Calculated properties

monoclinic Ti4Ge3Si (P2_1/m), point defect V_Ge×, site 2e at 0.84 0.25 0.03, Ge-rich / DFT (r2SCAN) / formation energy without structural relaxation 2.51 eV
orthorhombic ErCoC2 (Amm2), point defect V_Co×, Co-rich / DFT (r2SCAN) / formation energy without structural relaxation 1.80 eV / change in total magnetization ΔM (4f moments not counted) 0.0 μ_B
rhombohedral CuZnTi(PO4)3 (R3c), point defect V_Cu×, Cu-rich / DFT (r2SCAN) (remark: ends as Zn on Cu's site beside a vacancy of Zn) / formation energy without structural relaxation 7.30 eV / change in net magnetisation 1 μ_B
orthorhombic Y2Cu2O5 (Pnma), point defect V_O×, site 4c at 0.25 0.25 0.12, O-rich / DFT (r2SCAN) / formation energy without structural relaxation 2.21 eV / change in net magnetisation 2 μ_B
hexagonal WNiP2 (P6_3/mmc), point defect V_P×, P-rich / DFT (r2SCAN) / formation energy without structural relaxation 2.49 eV / change in net magnetisation 0.0 μ_B
H-type lanthanum disilicate (P-1), point defect V_O×, site 2i at 0.3 0.9 0.98, O-rich / DFT (r2SCAN) / formation energy without structural relaxation 6.62 eV / change in net magnetisation 0.0 μ_B
tetragonal Ba2CuGa3Al4 (P-4m2), point defect V_Cu×, Cu-rich / DFT (r2SCAN) / formation energy without structural relaxation 0.79 eV / change in net magnetisation 0.0 μ_B
monoclinic SmMoO4Cl (C2/m), point defect V_Cl×, Cl-rich / DFT (r2SCAN) / formation energy without structural relaxation 3.92 eV / change in total magnetization ΔM (4f moments not counted) 0.8 μ_B
W3Mo (Immm), neutral Mo vacancy, Mo-rich / DFT (r2SCAN) / formation energy without structural relaxation 3.68 eV / change in net magnetisation 0.0 μ_B
Mg2Ru5B4 (Pbam), neutral Ru vacancy, site 4h at 0.11 0.74 0.5, Ru-rich / DFT (r2SCAN) / formation energy without structural relaxation 2.40 eV / change in net magnetisation 0.0 μ_B
Ag2W2O7 (P-1), neutral Ag vacancy, site 2i at 0.22 0.83 0.54, Ag-rich / DFT (r2SCAN) / formation energy without structural relaxation 1.53 eV
orthorhombic CoRu (Pmma), point defect V_Co×, Co-rich / DFT (r2SCAN) / formation energy without structural relaxation 1.87 eV / change in net magnetisation 2.1 μ_B
tetragonal Sc2NiPtC (P4/mmm), point defect V_C×, C-rich / DFT (r2SCAN) / formation energy without structural relaxation 0.81 eV / change in net magnetisation 0.0 μ_B
Sc5Ge3 (P63/mcm), neutral Sc vacancy, site 4d at 1/3 2/3 0, Sc-rich / DFT (r2SCAN) / formation energy without structural relaxation 2.68 eV / change in net magnetisation 0.0 μ_B
orthorhombic ZrMnSi (Pnma), point defect V_Mn×, Mn-rich / DFT (r2SCAN) / formation energy without structural relaxation 2.39 eV / change in net magnetisation 4 μ_B
α-tantalum hemicarbide (P-3m1), point defect V_Ta×, Ta-rich / DFT (r2SCAN) / formation energy without structural relaxation 5.90 eV / change in net magnetisation 0.0 μ_B
Lu2MnS4 (Fd-3m), neutral Mn vacancy, Mn-rich / DFT (r2SCAN) / formation energy without structural relaxation 4.92 eV
hexagonal Al4SiC4 (P6_3mc), point defect V_C×, site 2b at 1/3 2/3 0.98, C-rich / DFT (r2SCAN) / formation energy without structural relaxation 3.58 eV / change in net magnetisation 0.0 μ_B
cubic Zr6Cu7Zn16 (Fm-3m), point defect V_Zr×, Zr-rich / DFT (r2SCAN) / formation energy without structural relaxation 2.84 eV / change in net magnetisation 0.0 μ_B
1T-HfSe2 (P-3m1), neutral Hf vacancy, Hf-rich / r²SCAN+rVV10 / formation energy without structural relaxation 8.10 eV
monoclinic niobium ditelluride (C2/m), point defect V_Nb×, site 4i at 0.36 0 0.71, Nb-rich / r²SCAN+rVV10 / formation energy without structural relaxation 3.57 eV / change in net magnetisation 0.0 μ_B
orthorhombic Ti4SiC2 (Cmcm), point defect V_Si×, Si-rich / DFT (r2SCAN) / formation energy without structural relaxation 3.05 eV / change in net magnetisation 0.0 μ_B
orthorhombic SbO(AsO4) (P2_12_12_1), point defect V_As×, As-rich / DFT (r2SCAN) / formation energy without structural relaxation 12.49 eV / change in net magnetisation 1 μ_B
bcc antimony, point defect V_Sb×, Sb-rich / r²SCAN+rVV10 / formation energy without structural relaxation -0.27 eV